With HSEsol, we obtain for RhAgCs₂Cl₆ in Fm3̄m a ΔE_f of -1.38 eV per atom.

Calculations on In2HfGeTe6 in P-62m with r2SCAN+rVV10 yield a ΔE_f of -0.24 eV per atom.

With r2SCAN meta-GGA, we obtain for PtBaO₃ in Pm3̄m a ΔE_f of -1.52 eV per atom.

With r2SCAN+rVV10, we obtain for Au₂ZrAsP in Pmm2 a ΔE_f of -0.55 eV per atom.

Calculations on Sb₄Te₃ in R3̄m with r2SCAN+rVV10 yield a ΔE_f of -0.09 eV per atom.

Calculations on RuBiO₅ in P1 with r2SCAN+rVV10 yield a ΔE_f of -0.91 eV per atom.

With r2SCAN+rVV10, we obtain for InAlSnO4 in C2/m a ΔE_f of -2.23 eV per atom.

Calculations on Al₂Mn₂La in I4/mmm with r2SCAN meta-GGA yield a ΔE_f of -0.29 eV per atom.

Calculations on SnInNb₂ in Pmm2 with r2SCAN meta-GGA yield a ΔE_f of -0.04 eV per atom.

Calculations on CaZnHf2N4 in P63mc with r2SCAN meta-GGA yield a ΔE_f of -1.47 eV per atom.

Calculations on Ca4SiO2 in C2/m with r2SCAN meta-GGA yield a ΔE_f of -2.05 eV per atom.

Calculations on Y5N4 in P-3m1 with r2SCAN meta-GGA yield a ΔE_f of -1.73 eV per atom.